When HfPt2Au in P4/mmm (on the lattice of HfPt2Ni) is calculated with optB88-vdW, the electronic DOS in a window of about ±0.2 eV centered on the Fermi energy is 1.069 states/eV per atom and the average band velocity magnitude at EF is 2.134 10⁵ m/s.

When Heusler Co2MnGa (-1% biaxial strain in the (111) plane) is calculated with PBEsol, the electronic DOS in a window of about ±0.2 eV centered on the Fermi energy is 0.539 states/eV per atom, the average band velocity magnitude at EF is 1.909 10⁵ m/s, the spin polarisation of the electronic states near the Fermi level is 77.69 %, the largest local spin magnetic moment μ_spin is 2.614 Bohr magnetons, the ΔE vs. the undeformed cell is 3.452 meV per atom and the mean in-plane stress (negative in compression) is -5.092 GPa. When unstrained Co2MnGa (L21, Fm-3m) is measured, the ordered moment is 3 μB (for Mn).

When ZrIrZnIn in F-43m is calculated with PBEsol, the electronic DOS in a window of about ±0.2 eV centered on the Fermi energy is 0.217 states/eV per atom, the average band velocity magnitude at EF is 2.716 10⁵ m/s, the Voigt–Reuss–Hill shear modulus is 29.91 GPa, the aggregate Young's modulus Y (VRH) is 84.44 GPa, the C11 is 165.7 GPa and the C12 is 155.5 GPa.

We ran HSE06 on NiSn2 in Pnnm (remark: doubtful: it relaxed to a cell whose proportions differ from the given one's by over 8%) and found that its electronic DOS in a window of about ±0.2 eV centered on the Fermi energy is 0.316 states/eV per atom.

We ran PBEsol on Al5N2AsSb2 in R3m and found that its electronic DOS in a window of about ±0.2 eV centered on the Fermi energy is 0.316 states/eV per atom.

When WCoCu in Imm2 (on the lattice of WCoPt) is calculated with WC, the electronic DOS in a window of about ±0.2 eV centered on the Fermi energy is 0.765 states/eV per atom and the average band velocity magnitude at EF is 3.068 10⁵ m/s.

When NbMo2 in Fmmm is calculated with revTPSS, the electronic DOS in a window of about ±0.2 eV centered on the Fermi energy is 0.525 states/eV per atom and the average band velocity magnitude at EF is 7.903 10⁵ m/s.

When VRh in P2/m (+1% biaxial strain in the (001) plane) is calculated with vdW-DF3-opt2, the electronic DOS in a window of about ±0.2 eV centered on the Fermi energy is 0.771 states/eV per atom, the ΔE vs. the undeformed cell is 3.668 meV per atom and the mean in-plane stress (negative in compression) is 4.234 GPa.

We ran WC on NiTe2 (nickel ditelluride) in Pnnm and found that its electronic DOS in a window of about ±0.2 eV centered on the Fermi energy is 0.610 states/eV per atom.

When SrMgYWO6 in Cm is calculated with HSE06, the electronic DOS in a window of about ±0.2 eV centered on the Fermi energy is 0.251 states/eV per atom, the Voigt–Reuss–Hill shear modulus is 70.79 GPa, the aggregate Young's modulus Y (VRH) is 184.2 GPa, the isotropic Poisson ratio (VRH) is 0.301, the longitudinal sound velocity vl (polycrystalline) is 6.315 km s⁻¹ and the transverse wave speed cT in a polycrystalline solid is 3.369 km s⁻¹.

When NiCu in Pm-3m is calculated with WC, the electronic DOS in a window of about ±0.2 eV centered on the Fermi energy is 1.716 states/eV per atom, the average band velocity magnitude at EF is 1.812 10⁵ m/s, the spin polarisation of the electronic states near the Fermi level is -35.16 % and the largest local spin magnetic moment μ_spin is 0.140 Bohr magnetons.

We ran M11-L on NiRu2Al3 in P-3m1 and found that its electronic DOS in a window of about ±0.2 eV centered on the Fermi energy is 0.223 states/eV per atom.

We ran SCAN+rVV10 on SrNiCuZn in R3m and found that its electronic DOS in a window of about ±0.2 eV centered on the Fermi energy is 0.488 states/eV per atom and its average band velocity magnitude at EF is 5.095 10⁵ m/s.

We ran r²SCAN on Nb2PdSi2 in Immm (-0.75% uniaxial strain along [100]) and found that its electronic DOS in a window of about ±0.2 eV centered on the Fermi energy is 0.310 states/eV per atom, its ΔE vs. the undeformed cell is 0.641 meV per atom and its uniaxial stress (+ tensile, − compressive) is -1.734 GPa.

When Zr3RhIn3Ge2 in P-62m is calculated with HSEsol+SOC, the electronic DOS in a window of about ±0.2 eV centered on the Fermi energy is 0.565 states/eV per atom.

When BaZnSi3 in I-4m2 is calculated with r²SCAN+D4+SOC, the electronic DOS in a window of about ±0.2 eV centered on the Fermi energy is 0.328 states/eV per atom.

When CuInSn in P4/nmm is calculated with PBEsol, the electronic DOS in a window of about ±0.2 eV centered on the Fermi energy is 0.393 states/eV per atom, the Voigt–Reuss–Hill shear modulus is 26.11 GPa, the aggregate Young's modulus Y (VRH) is 69.77 GPa, the free-carrier plasma energy averaged over all directions is 7.314 eV, the basal-plane Drude plasma energy ħω_p is 7.441 eV and the unscreened plasma frequency along c is 7.055 eV.

When Cu3Ni3Sn2 in Fmmm (-1.5% biaxial strain in the (100) plane) is calculated with OFR2, the electronic DOS in a window of about ±0.2 eV centered on the Fermi energy is 0.542 states/eV per atom.

When CrB-type zirconium monosilicide (+3% biaxial strain in the (010) plane) is calculated with LAK, the electronic DOS in a window of about ±0.2 eV centered on the Fermi energy is 0.315 states/eV per atom.

We ran HSE06 on Bi2Ir in Fm-3m and found that its electronic DOS in a window of about ±0.2 eV centered on the Fermi energy is 0.456 states/eV per atom and its average band velocity magnitude at EF is 8.929 10⁵ m/s.

When CdSnGe2P4 in I-4 is calculated with HLE17, the electronic DOS in a window of about ±0.2 eV centered on the Fermi energy is 0.289 states/eV per atom.

When Ca3InO in Pm-3m (at 2 GPa) is calculated with PBEsol, the electronic DOS in a window of about ±0.2 eV centered on the Fermi energy is 0.726 states/eV per atom, the free-carrier plasma energy averaged over all directions is 3.583 eV and the direction-averaged ρλ is 15.20 10⁻¹⁶ Ω m².

We ran v2-sregTM on ScGaAl in Pmma and found that its electronic DOS in a window of about ±0.2 eV centered on the Fermi energy is 0.385 states/eV per atom.

We ran r²SCAN+SOC on CrSi2-type tantalum digermanide and found that its electronic DOS in a window of about ±0.2 eV centered on the Fermi energy is 0.347 states/eV per atom.